## LiF2H [R-3m, #166], +3% biaxial strain in the (11-20) plane
rSCAN results
calculated band gap: 8.85 eV

## HfZr3O8 [P1, #1]
r2SCAN meta-GGA results
hole mass (harmonic mean over directions): 1.903 m_e

## Sn2BiSbS5 [Cmc21, #36]
r2SCAN meta-GGA results
volume: 26.9 Å³/atom

## ZrTa3C2 [C2/m]
rev-vdW-DF2 results
volume: 14.4 Å³/atom

## K2NiBr4 [I4/mmm, #139]
r2SCAN meta-GGA results
volume: 30.6 Å³/atom

## BaSrAg2Au2Sn2Se8 [P2, #3], +2% biaxial strain in the (001) plane, other dimensions held
HSE06 hybrid DFT results
calculated smallest direct gap: 1.267 eV
energy relative to the unstrained cell: 5.165 meV/atom
mean in-plane stress, positive in tension: 1.342 GPa

## C12H12Cl4N2Ni [P-1], on the lattice of C12H12Cl4N2Pd
HSE06+D3(BJ) results
remark: doubtful
hole mass (harmonic mean over directions): 3.345 m_e

## NiGeF4 [Pmn21, #31]
HSEsol results
largest spin moment on one atom: 1.789 μB

## SiTe2 (silicon ditelluride) [Pa-3, #205], -0.8% uniaxial strain along [111]
PET-OMAD-S (machine-learned potential) results
volume: 25.5 Å³/atom

## BeCu2TiSe4 [I-42m, #121]
PET-OMAD-S (machine-learned potential) results
volume: 20.0 Å³/atom

## Nb4O5 [P42/nmc], +2.4% biaxial strain in the (100) plane
r2SCAN meta-GGA results
reflectance at 589 nm: 43.88 %
refractive index at 589 nm: 4.335
extinction coefficient at 589 nm: 1.561
refractive index at 193 nm: 1.924
extinction coefficient at 193 nm: 1.188

## CaSnO2 [Pmmn, #59]
LDA (VWN) results
mean electron mass: 0.43 m_e

## CoIr3 [Pm-3m, #221]
r2SCAN meta-GGA results
volume: 13.4 Å³/atom

## AlB6As7 [R3, #146]
r2SCANh results
calculated band gap: 1.89 eV

## B19 TiPt [Pmma, #51], +3% uniaxial strain along [010]
MACE-MPA-0 (machine-learned potential) results
energy relative to the unstrained cell: 9.465 meV/atom
uniaxial stress, positive in tension: 5.941 GPa

## Hf5SSe4Te5 [P3m1, #156]
HSE06 hybrid DFT results
remark: doubtful: it includes the strain energy of another functional's geometry
energy of formation: -1.27 eV/atom